Task: estimate the r²SCAN result for cubic Ni8GaSi15 [F-43m].
Answer: B_0 163 GPa

Task: estimate the r²SCAN+rVV10 result for orthorhombic Y2C2Te [Pnma].
Answer: total magnetic moment per atom 0.00 Bohr magnetons per atom

Task: estimate the r²SCAN result for monoclinic Cu2WMoO8 [C2/m].
Answer: cell volume per atom 13.3 Å³/atom

Task: estimate the r²SCAN result for H_i in cubic Ir8ZnAl7 [Pm-3m].
Answer: binding energy of an extra hydrogen atom to the host lattice -1.47 eV, ΔV_rel(H_i) 4.7 Å^3 and total magnetic moment of the cell with one extra H atom relative to the pristine cell 0.00 Bohr magnetons